With DD-PBE0 on HSE06 geometries, we obtain for the vacancy–nitrogen complex (VGa–NO) in monoclinic Ga$_{2}$O$_{3}$ (charge +3, spin 1/2, on the Ga site with 4 O at a mean 1.84 Å and the O site with 3 Ga at a mean 1.91 Å, about Cs symmetry, nucleus: O with 1 N at 1.32 Å, 1.32 Å from the atom with the most spin) a ¹⁷O Fermi contact term of -33.6 MHz, an A$_{dip}$(¹⁷O) (A∥ = A$_{iso}$ + 2A_dip) of -28.8 MHz, an electric quadrupole interaction constant eQV_zz/h of O-17 of -14.7 MHz and an integrated spin magnetization in the atom's Voronoi volume of 0.144 electrons.
With one-shot HSE06 on r2SCAN+rVV10 orbitals and geometries, we obtain for a free-standing (100) film of 8 cation layers cut from tetragonal (P42/nmc) ZrO2 (indexed on a 3.6 × 3.6 × 5.2 Å cell, with 3 HCl taken up on each face per 37 Å² cell) (remark: this method missed its lab check; some molecules are loosely bound and turn easily; sensitive to the arrangement of H; the k-mesh can miss a band edge) an ionisation potential from the bulk valence band maximum averaged over the two faces of 9.27 eV.
Calculations on Y-doped wurtzite GaN with Y on 33.3% of cation sites (ε = +3% (biaxial), (0001) film, Ga$_{32}$Y$_{16}$N$_{48}$ SQS supercell, collective wurtzite-to-wurtzite inversion via the layered-hexagonal geometry) with r2SCAN+rVV10 yield a cell volume per cation at the saddle point of 25.88 Å3, a c/a at the transition state of 1.395 and a calculated band-gap energy (at the transition state) of 1.6 eV.
With PBE0-D3(BJ)//ωB97X-D3(BJ), we obtain for the gas-phase dissociation SnCl(NMe2)2 → Sn(NMe2)2 + Cl (remark: not checked against measurements) a 0 K bond dissociation energy of 2.40 eV.
Calculations on 2,2,6,6-tetramethyl-3,5-heptanedione (enol) adsorbed on OH-terminated amorphous HfO$_{2}$ (6.7 OH nm⁻²) (supercell area of 2.39 nm²) with HSE06-D3(BJ)//r2SCAN+rVV10 (remark: not checked against measurements; one patch of a glass that a learned potential made) yield an adsorption energy of the intact molecule, negative when bound of -1.77 eV.
Calculations on gaseous BaH⁻ (singlet, anion of: barium monohydride) with ωB97X-D3(BJ) yield an E$_{ZPE}$ of 0.060 eV and a harmonic vibrational frequency of 974 1/cm.
Calculations on loss of one I atom from adsorbed AlH(CH$_{3}$)I to the surface, forming AlH(CH$_{3}$)* and I*, on Al-terminated Al$_{3}$Ti(110) with r2SCAN+rVV10//rev-vdW-DF2 (remark: this method puts whole depositions too far uphill) yield a reaction energy E$_{rxn}$, non-interacting separate adsorbates of 0.06 eV.
With r2SCAN, we obtain for Sb on Si's site in β-Si3N4 (P63/m) (net spin 0 μB at charge -1 and 1 μB at charge -2) (remark: it has rearranged away from the named sites) a ΔQ (-1/-2) of 2.35 amu^½ Å and a maximum displacement of any atom between the q = -1 and q = -2 geometries of 0.18 angstrom.
Calculations on the initial uptake of tetraisopropoxohafnium after the inhibitor acetylacetone (enol) (100 Pa; a full layer wherever it stays) on bare W(110) against amorphous Si$_{3}$N$_{4}$ having 4.3 NH$_{2}$ and 4.3 NH sites per nm² (precursor partial pressure 10 Pa) with transition-state theory on optB88-vdW//r2SCAN+rVV10 (no better than guessing on published processes) (remark: r2SCAN+rVV10 missed its lab check on sticking probabilities; first steps on ideal surfaces, not a film's selectivity; one patch of a glass that a learned potential made; the slab has a lower form; this approach missed its lab check on selectivity; uptake on W(110) may be too high) yield a log10[uptake rate on W(110) / uptake rate on Si$_{3}$N$_{4}$] at 250 °C of 27.4 and a log10[uptake rate on W(110) / uptake rate on Si$_{3}$N$_{4}$] at 350 °C of 23.0.
With r2SCAN-D4//ωB97X-D3(BJ), we obtain for the gas-phase dissociative electron attachment e⁻ + Ti(NMe2)4 → Ti(NMe2)3⁻ + NMe2 (remark: not checked against measurements; a ground state's spin is unsure) a reaction threshold energy from thermochemistry at 0 K of 3.32 eV.
With LAK + Boltzmann transport with a constant mean free path, we obtain for ZnPt$_{5}$P (#123) (crystal structure from r2SCAN) (remark: not checked against measurements) a three-axis-averaged transverse orbital Δρ/ρ(0) at Bℓ = 100 T nm (ℓ the mean free path) of 1.5 %, a three-axis-averaged transverse orbital Δρ/ρ(0) at Bℓ = 1000 T nm (ℓ the mean free path) of 31 %, an orbital Δρ/ρ (B ∥ I, three-axis average, Bℓ = 100 T nm) of 0.48 % and an orbital Δρ/ρ (B ∥ I, three-axis average, Bℓ = 1000 T nm) of 13 %.
Calculations on loss of one H atom from adsorbed Ru(C$_{2}$H$_{5}$)Cl$_{3}$ to the surface, forming Ru(C$_{2}$H$_{4}$)Cl$_{3}$* and H*, on Al-terminated RuAl(100) with RPBE//rev-vdW-DF2 yield an activation energy (E$_{a}$) relative to the adsorbed reactant state of 1.63 eV.
With scalar-relativistic PBE0, we obtain for a pair of neutral V and Hf atoms in vacuum (lowest electronic state found, unrestricted calculation) (remark: unlike r2SCAN's) a number of excess majority-spin electrons at a distance of 1.5 Å of 3.
With LAK, we obtain for D0a Cu$_{3}$Ti (r²SCAN geometry, a < c < b setting) a ρλ along the a axis at constant λ of 15.6 ×10⁻¹⁶ Ω m², a ρλ along the b axis at constant λ of 8.09 ×10⁻¹⁶ Ω m², a resistivity–mean free path product for transport along c, constant-λ approximation of 17.6 ×10⁻¹⁶ Ω m² and a ρ·λ (constant-MFP model, with ρ taken as 3/Tr σ) of 12.3 ×10⁻¹⁶ Ω m².
With HSE06 on r2SCAN geometries, we obtain for an O atom (neighbours Ga at 1.87 Å (which has 4 O), Zn at 1.95 Å (4 O), Zn at 1.95 Å (3 O), Zn at 2.22 Å (5 O); 3.2 Å from the defect) at an O vacancy (charge +1; the missing O was bonded to 1 In and 2 Zn; nearest metals Zn at 1.9 Å, Zn at 2.0 Å, In at 2.7 Å, Ga at 3.6 Å and Zn at 3.6 Å) in amorphous phase of InGaZnO$_{4}$ (270 K/ps quench) (remark: a learned potential made the glass; this form is never the stable one in HSE06) an integrated s spin density within the atom's PAW sphere of 0.004 electrons and an α minus β p-electron population in the atom's PAW sphere of 0.022 electrons.
With rev-vdW-DF2, we obtain for the reaction Ti(N(CH3)2)2(HCl)(NH2)* → Ti(N(CH3)2)2(NH2)* + HCl* on N/Ti-terminated TiN(100) (remark: this method missed its lab check; only an estimate, as no saddle converged; a reactant or product has no intact minimum; further bonds break past the saddle) an activation energy (E$_{a}$) relative to the adsorbed reactant state of 0.21 eV.
Calculations on Mo$_{2}$BC (#63) (r²SCAN meta-GGA geometry, axes labelled b, a, c from longest to shortest) with PBEsol (remark: the lattice has imaginary phonons at 295 K in one or more functionals) yield a v$_{F}$ (Fermi-surface average) of 5.22 ×10⁵ m/s.
Calculations on Ga on Si's site in α-quartz SiO2 (P3221) (charge -1, atom: Si with 4 O at 1.58 to 1.63 Å, 3.1 Å from the defect) with HSE06 ΔSCF on r2SCAN geometries (remark: such values missed their lab check; the frozen core may make Si's shifts 10 to 20% too large) yield a Si 2p core-level shift relative to the perfect crystal of -1.38 eV.
Calculations on the reaction O-H* + Mo(cht)(CO)3 → O-Mo(CO)3(cht·H)* (Mo(cht)(CO)3 = tricarbonyl(cycloheptatriene)molybdenum) on amorphous Ta2O5 with 4.7 OH per nm² (1.27 nm² cell) with r2SCAN+rVV10 (remark: not checked against measurements; one patch of a glass that a learned potential made; the slab has a lower form) yield a reaction energy to the adsorbed products, relative to the separated reactants of -0.94 eV.
With r2SCAN, we obtain for a freestanding 1.12 nm (101) film of Al$_{2}$Cu (#140) (slab of 18 atomic layers cleaved to leave Al 0.34 Å above the underlying Cu plane on each face) (remark: this method missed its lab check on elements' work functions; partly reconstructed from the ideal cut) a work function Φ of 4.54 eV.
Calculations on a surface Ru atom (bonded to H and 9 Ru, and to Si of the adsorbate; 0.1 Å above the adsorbate-free surface's top heavy atom; one of 2 alike) beside reacted SiH2Cl2 (split into Cl2Si (on Ru) and 2 × H (on Ru)) on clean (0001) surface of ruthenium (surface coverage 0.99 nm⁻²) with r2SCAN+rVV10 (remark: other products may be lower) yield a d_Ru-H of 1.80 angstrom, a shortest Ru–Ru bond of 2.64 angstrom, a largest bonded Ru–Ru distance of 2.79 angstrom and a ruthenium–silicon bond distance to the adsorbate of 2.32 angstrom.
Calculations on the gas-phase dissociation Mo(PhEt)2 → Mo(PhEt) + PhEt (PhEt: ethylbenzene) with ωB97M-V//ωB97X-D3(BJ) (remark: not checked against measurements) yield a 0 K bond dissociation energy of 3.52 eV.
Calculations on SiH$_{2}$CH$_{3}$ on Mo(110) with rev-vdW-DF2 (remark: this method missed its lab check) yield a formation energy E$_{f}$ with respect to gaseous CH$_{4}$, SiH$_{4}$ and H$_{2}$ of -1.98 eV.
With LAK on r2SCAN geometries, we obtain for an O atom (bonded to 3 In at 2.08 to 2.10 Å) in amorphous indium gallium oxide with an atomic In:Ga ratio of 3:1 (sample 4, generated by quenching, no defect introduced) (remark: such values missed their lab check; a learned potential made the glass) a C_Q (e²qQ/h) of ¹⁷O of 5.84 MHz.